First-principles data

Formula & Space group & Case & Functional & Calculated band gap [eV] \\
\hline
Pt$_{2}$ZnGe$_{2}$ & P$\bar{3}$m1, No. 164 & at p = 4 GPa & r²SCAN & 0.00 \\
K$_{2}$PdO$_{2}$ & Immm, No. 71 & - & r²SCAN & 1.76 \\
YPtSn & F-43m & - & r2SCAN+SOC & 0.00 \\
LaMn$_{2}$Si$_{2}$N & Cmmm, No. 65 & +1% axial strain in the [100] direction & PBEsol+DMFT & 0.00 \\
TiCu$_{2}$ & Cmcm, No. 63 & +1.5% strain along the [001] axis, no transverse cell relaxation & HSE & 0.00 \\
Ta$_{2}$As$_{2}$P & Cm, No. 8 & - & HSE & 0.00 \\
Ga$_{2}$CuAgO$_{4}$ & P$\bar{6}$m2, No. 187 & - & GGA-PBEsol & 0.43 \\
SrLaO$_{4}$ & Cm, No. 8 & - & N12 & 0.00 \\